Calculated properties

1. MgGeP2 (I-42d), Nb substituting for Ge, 1 in 8: DFT-PBEsol cell spin magnetic moment 1 μB, max. atomic spin moment m_s 0.470 μB